With HSE06, we obtain for Co2Al5 (P63/mmc, hexagonal) (remark: doubtful: the average over energy may be far from the value at the Fermi level itself, and can even change the other way) an average DOS within approximately ±0.4 eV of the Fermi level of 0.150 states/eV per atom.
Calculations on the NiZn13 (100) surface (C2/m, monoclinic) (thickness t = 10.4 Å) with HSE06 yield an average DOS within approximately ±0.2 eV of the Fermi level of 0.230 states/eV per atom.
Calculations on Ti on the Lu site (TiLu) (8-fold site) in Lu5Sn3 (P63/mcm, hexagonal) (10% Ti substitution) with PBEsol (remark: doubtful) yield a total magnetic moment per cell of 0.950 μB and a highest spin magnetic moment among all atomic sites of 0.706 μB.
Calculations on MnPdO4 (C2/m) with r²SCAN+rVV10 (remark: not the ground state) yield an atomic volume of 10.8 A^3/atom.
Calculations on Sc5GaN6 (C2/m) with PBEsol yield a calculated energy band gap of 0.37 eV.
With SCAN+rVV10, we obtain for Mo on the Si site (MoSi) in Ti3C2Si (P63/mmc, hexagonal) (1 out of 8) an average DOS within approximately ±0.4 eV of the Fermi level of 0.339 states/eV per atom.
Calculations on the Pt5Al (10-10) surface (P-62m, hexagonal) (thickness t = 12.4 Å) with WC yield a calculated energy band gap of 0.00 eV.
Calculations on O on the F site (OF) (3-fold site) in KCd2F5 (Immm, orthorhombic) (1 out of 20) with r²SCAN+D4 (remark: doubtful: it includes the strain energy of another functional's geometry) yield a substitution energy of 3.81 eV.
With PBEsol, we obtain for Mn substituting for Zn in Ba2ZnO3 (C2/c) (1 in 4) (remark: doubtful: differences from other cells or methods may come from unequal k-meshes, smearings or other settings) a highest spin magnetic moment among all atomic sites of 3.718 μB.
Calculations on the Au4InSnSb2 (100) surface (I4/mmm, tetragonal) (thickness t = 8.5 Å) with PBEsol yield a specific surface energy of 0.45 J/m2.
With HSE06, we obtain for the Sc5Ru4Rh (110) surface (P4/mmm, tetragonal) (thickness t = 4.5 Å) a calculated energy band gap of 0.00 eV.
Calculations on the La3Cu4P4O2 (101) surface (I4/mmm, tetragonal) (thickness t = 11.8 Å) with PBEsol yield an average DOS within approximately ±0.2 eV of the Fermi level of 0.309 states/eV per atom.